r2SCAN + SOC gives ScInGeBr6 [P312] a spin splitting of the valence band of 60 meV, a spin-splitting coefficient α_VB of 0.27 eV Å and a spin-orbit-induced spin splitting in the conduction band of 8 meV. r2SCAN + SOC predicts that C3H4N8O4 [P-1, #2] has a spin splitting of the valence band of 0.00 meV, a spin-splitting coefficient α_VB of 0.00 eV Å, a spin-orbit-induced spin splitting in the conduction band of 0.00 meV and a conduction band spin splitting parameter α_c of 0.00 eV Å. r2SCAN + SOC predicts that calcium selenite [P2_1, #4] has a spin splitting of the valence band of 0.00 meV and a spin-orbit-induced spin splitting in the conduction band of 0.00 meV. r2SCAN + SOC gives zeta-divanadium pentoxide [C2/m, #12] a spin splitting of the valence band of 0.00 meV, a spin-splitting coefficient α_VB of 0.00 eV Å, a spin-orbit-induced spin splitting in the conduction band of 0.00 meV and a conduction band spin splitting parameter α_c of 0.00 eV Å.